## amorphous Al67Si21Ca12 oxynitride with 24% N
DFT-r2SCAN results
remark: a learned potential made the glass
static dielectric constant: 9.031

## glassy SiNH (atomic ratio Si:N:H = 38:27:35, 2.098 g/cm3)
r²SCAN+rVV10 results
remark: a learned potential made the glass; this method failed its lab check; its conductivities tend to be low
Allen-Feldman thermal conductivity (100 K): 0.305 W/(m K)
Allen-Feldman thermal conductivity (150 K): 0.431 W/(m K)
Allen-Feldman thermal conductivity (200 K): 0.522 W/(m K)
Allen-Feldman thermal conductivity (250 K): 0.591 W/(m K)
Allen-Feldman thermal conductivity (400 K): 0.718 W/(m K)
Allen-Feldman thermal conductivity (500 K): 0.763 W/(m K)

## glassy aluminum hafnium silicon oxynitride (Al0.52Hf0.32Si0.16O1.491N0.166)
r²SCAN+rVV10 results
remark: a learned potential made the glass; this method failed its lab check; its conductivities tend to be low
Allen-Feldman thermal conductivity at 300 K: 0.895 W/(m K)
thermal diffusivity at 300 K: 0.375 mm²/s

## amorphous Nb62Ti20W11Si7 oxide
r²SCAN+rVV10 results
remark: a learned potential made the glass; the cells have voids
longitudinal speed of sound: 4.43 km/s
transverse speed of sound: 2.46 km/s

## glassy Ta0.53Si0.21Al0.13Ti0.13O2.2
r²SCAN+rVV10 results
remark: a learned potential made the glass
harmonic heat capacity (500 K): 0.464 J/(g K)
harmonic heat capacity (600 K): 0.485 J/(g K)

## glassy aluminum-nitrogen (50 at.% Al and 50 at.% N), gold incorporated on the aluminum site
DFT-HSE06 results
remark: this method missed its lab check in oxides; a learned potential made the glass
standard deviation over sites of the vertical level above valence band (charge +1 to 0): 0.32 eV
standard deviation over sites of the vertical level above valence band (charge 0 to -1): 0.58 eV
standard deviation over sites of the vertical level above valence band (charge -1 to 0): 0.32 eV
standard deviation over sites of the vertical level above valence band (charge -1 to -2): 0.43 eV
standard deviation over sites of the vertical level above valence band (charge -2 to -1): 0.23 eV

## glassy Se0.37Ge0.34As0.29
r²SCAN+rVV10 results
remark: a learned potential made the glass
mean Born charge (As): -0.11 e
mean Born charge (Ge): 2.00 e
mean Born charge (Se): -1.73 e

## amorphous Al61Ti39 oxide
r²SCAN+rVV10 results
remark: a learned potential made the glass
density: 3.566 g/cm³
Young's modulus: 153.743 GPa
mean coordination of the cations: 5.065
mean bond length: 1.876 Å
formation energy: -3.253 eV/atom

## glassy Te0.59As0.26Ge0.15
r²SCAN+D3 results
remark: a learned potential made the glass
formation energy: 0.077 eV/atom

## glassy Zr0.63Al0.22Si0.08Hf0.07O1.89
r²SCAN+rVV10 results
remark: a learned potential made the glass
mean Born charge (Al): 3.00 e
mean Born charge (Hf): 4.97 e
mean Born charge (O): -2.35 e
mean Born charge (Si): 3.54 e
mean Born charge (Zr): 5.03 e

## glassy Se0.61Ge0.25As0.14
r²SCAN+rVV10 results
remark: a learned potential made the glass
density: 4.27 g/cm³

## glassy HfTiOx (Hf:Ti = 52:48)
r²SCAN+rVV10 results
remark: a learned potential made the glass; this method failed its lab check; its conductivities tend to be low
Allen-Feldman thermal conductivity (600 K): 1.11 W/(m K)